Calculated properties

hexagonal Cu2Hf (11-20) surface (P6/mmm), 12.7 Å thick | r2SCAN meta-GGA | density of states within about 0.2 eV of the Fermi level 0.613 states/eV per atom
NiAu2 (C2/m), (001) surface, 6.7 Å film | HISS | density of states within about 0.2 eV of the Fermi level 0.217 states/eV per atom | spin polarisation near the Fermi level -3.12 % | largest spin moment on one atom 0.987 μB
tetragonal AuMgZn2 (100) surface (I4/mmm), 8.1 Å thick | GGA-PBEsol (remark: doubtful) | density of states within about 0.2 eV of the Fermi level 0.336 states/eV per atom
rhombohedral Al4Ir2Mn (0001) surface (R-3m), 20.1 Å thick | DFT-LDA | density of states within about 0.2 eV of the Fermi level 0.479 states/eV per atom | spin polarisation near the Fermi level -39.48 % | largest spin moment on one atom 2.939 μB
Ta2WS5Se (Cm), sheet, 1 layer | r2SCAN-L | density of states within about 0.2 eV of the Fermi level 0.580 states/eV per atom
Ba2Mg6In (C2/m), (100) surface, 15.9 Å film | optB88-vdW (remark: doubtful) | density of states within about 0.2 eV of the Fermi level 0.563 states/eV per atom
tetragonal Al4CoNi2Pt (110) surface (P4mm), 10.2 Å thick | r2SCAN meta-GGA | density of states within about 0.2 eV of the Fermi level 0.415 states/eV per atom | spin polarisation near the Fermi level -6.11 % | largest spin moment on one atom 1.310 μB
tetragonal O4SnV (110) surface (I41md), 4.6 Å thick | r2SCAN meta-GGA | density of states within about 0.2 eV of the Fermi level 0.229 states/eV per atom | spin polarisation near the Fermi level -1.29 % | largest spin moment on one atom 0.024 μB
CaMnNiP2 (I-4m2) | rMS-RPBEl | density of states within about 0.2 eV of the Fermi level 0.389 states/eV per atom
trigonal Co4NiPd (11-20) surface (P3m1), 7.6 Å thick | GGA-PBEsol | density of states within about 0.2 eV of the Fermi level 1.074 states/eV per atom | spin polarisation near the Fermi level -73.41 % | largest spin moment on one atom 1.980 μB
hexagonal FeSbZr (11-20) surface (P63mc), 10.8 Å thick | HISS | density of states within about 0.2 eV of the Fermi level 0.380 states/eV per atom | spin polarisation near the Fermi level -15.11 % | largest spin moment on one atom 3.009 μB
Al4NiSc2Si2, film with its surfaces parallel to the (001) planes, thickness t ≈ 9 Å (ordered-cell indices), Mg substitution at the outermost Sc sites | HSE06 hybrid DFT (remark: doubtful) | density of states within about 0.2 eV of the Fermi level 0.227 states/eV per atom
trigonal LaPdPt2Si2 (P-3m1) | HSE06 hybrid DFT | density of states within about 0.2 eV of the Fermi level 0.375 states/eV per atom
orthorhombic NbPt3Rh (001) surface (Cmcm), 7.7 Å thick | GGA-PBEsol | density of states within about 0.2 eV of the Fermi level 0.815 states/eV per atom
tetragonal CuNiZr4 (100) surface (I422), 13.1 Å thick | HISS | density of states within about 0.2 eV of the Fermi level 0.793 states/eV per atom
monoclinic Ga2Sr5 (001) surface (C2/c), 8.1 Å thick | HSE06 hybrid DFT | density of states within about 0.2 eV of the Fermi level 0.862 states/eV per atom